DFT results

We ran DFT (r2SCAN) on GaHf3N2 in P63/mmc and found that its rigidity modulus is 130 GPa and its Young's modulus (Y) is 320 GPa.
When Ir4B5 in P63/mmc is calculated with DFT (r2SCAN), the cell volume per atom is 10.4 Å³/atom.
When a KLi9Ba17Sc9Ge12Si6(001) slab in Pmm2 is calculated with r2SCAN+rVV10, the specific surface energy is 0.39 J/m2.
We ran r2SCAN+rVV10 on Ta2Ga5Al in P-4m2 and found that its rigidity modulus is 103 GPa and its Young's modulus (Y) is 251 GPa.
We ran DFT (r2SCAN) on the (010) surface of IrPt3Si2 in Pmn21 and found that its specific surface energy is 1.82 J/m2.
We ran DFT (r2SCAN) on K2Cu6P5 in I4/mmm and found that its cell volume per atom is 17.9 Å³/atom.
We ran DFT (r2SCAN) on LuScMg4Rh4 in P4/mmm and found that its cell volume per atom is 17.1 Å³/atom.
We ran hybrid DFT (HSE06) on Na2BiSbO6 in R3 and found that its computed band-gap energy is 3.33 eV.
We ran DFT (r2SCAN) on AlPO4-31 in R-3 and found that its E_ST (hole) is 0.95 eV and its depth of the in-gap state of the self-trapped hole is 2.43 eV.
We ran DFT (r2SCAN) on CsBaMnCrN4 in Pbcm and found that its maximum on-site magnetic moment is 0.86 μ_B and its spontaneous magnetization is 0.00 T.
When Hf2GeN4 in Fd-3m is calculated with DFT (PBEsol), the formation energy from the elements is -1.10 eV per atom.
We ran DFT (r2SCAN) on Y2RuAl in Fm-3m and found that its rigidity modulus is 35 GPa and its Young's modulus (Y) is 93 GPa.
We ran r2SCAN+rVV10 on KTlInAlTe4 in P4/nbm and found that its rigidity modulus is 16 GPa and its Young's modulus (Y) is 39 GPa.
When a P dopant on a S site in AgCuInGaS4 in I-4 is calculated with r2SCAN+rVV10, against HSE06's band edges, the acceptor level above the VBM is 0.88 eV and the energy separation between the deepest defect level and the nearest band edge is 0.74 eV.
When LiMg3Ti7SiO16 in P1 is calculated with hybrid DFT (HSE06), the maximum on-site magnetic moment is 0.67 μ_B, the spontaneous magnetization is 0.00 T and the FM stabilisation energy against the most favourable competing order is -8 meV per magnetic atom.
We ran DFT (r2SCAN) on AgIrO2 in R-3m and found that its rigidity modulus is 34 GPa and its Young's modulus (Y) is 97 GPa.